Computed values

With r2SCAN+rVV10, we obtain for Cmcm Al2TiO5(010) on R3m InSe(0001) an interface separation energy of 0.28 J/m², a shortest distance across the interface of 3.12 Å and a dipole potential step across the interface of 0.04 eV. Calculations on 1L-ZrSe$_2$ contacted by Ru(10$\bar{1}$1) with r2SCAN+rVV10 with HSE06 band edges (remark: this method failed a lab check: a barrier's change between two contacts, against spectra) yield an electron Schottky barrier of 0.444 eV and a hole Schottky barrier of 0.598 eV.